r2SCAN+U predicts that Tb2Co(SO4)2(TeO3)2 in P-1 has a volume of 13.7 Å³/atom.
r2SCAN and r2SCAN+rVV10 predicts that KLaSiSe4 in P21 (remark: signs depend on the cell's orientation) has a linear electro-optic coefficient r63 of -0.11 pm/V and a linear electro-optic coefficient r41 of 0.05 pm/V.
PBEsol with spin–orbit coupling gives Sr2Sn2AsP in P4mm a ρ (I ∥ a) at 300 K of 30 μΩ-cm and a c-axis resistivity at 300 K of 120 μΩ-cm.
DFT (r2SCAN) gives orthorhombic CoSe₂ in Pnnm a rate of change of the top mode's frequency with pressure of 4.9 cm-1/GPa, a mode Grüneisen parameter γ of the highest optical phonon of 1.95, a smallest Gruneisen parameter of phonon modes at 50 cm-1 and above of 0.6 and a bulk modulus (K) of 99 GPa.
HSE06 with spin–orbit coupling predicts that holes in Ba2BiInO6 in Fm-3m has a Seebeck coefficient (1e+18 cm⁻³ doping, 300 K) of 666 uV/K, a Seebeck coefficient (1e+19 cm⁻³ doping, 300 K) of 468 uV/K, a Seebeck coefficient (1e+20 cm⁻³ doping, 300 K) of 273 uV/K and a Seebeck coefficient (1e+21 cm⁻³ doping, 300 K) of 106 uV/K.
r2SCAN+rVV10 gives K₄La₃NpSe₈ in R-3m an average phonon frequency of the K atoms of 119 1/cm, an average phonon frequency of the La atoms of 110 1/cm, an average phonon frequency of the Np atoms of 82 1/cm and an average phonon frequency of the Se atoms of 122 1/cm.
HSE06 with spin–orbit coupling predicts that electrons in Ca2GaTaO6 in P21/c has a Seebeck coefficient (1e+18 cm⁻³ doping, 600 K) of -732 uV/K, a Seebeck coefficient (1e+19 cm⁻³ doping, 600 K) of -534 uV/K, a Seebeck coefficient (1e+20 cm⁻³ doping, 600 K) of -340 uV/K and a Seebeck coefficient (1e+21 cm⁻³ doping, 600 K) of -166 uV/K.
r2SCAN+rVV10 gives BaZn₂Sb₂ in Pnma (at a temperature of 300 K) a lattice thermal conductivity κ_L of 1.5 W/mK, a lattice thermal conductivity without isotope scattering of 1.5 W/mK, a phonon thermal conductivity for a grain size of 100 nm of 1.2 W/mK, a lattice thermal diffusivity (D_lat) of 1.0 mm²/s, an isochoric heat capacity per unit volume of 1.47 MJ/(m³ K) and a heat-capacity-weighted anharmonic phonon linewidth as a percentage of frequency of 2.2. When it is measured, the thermal conductivity is 1.6 W/(m K) (polycrystal, p-type).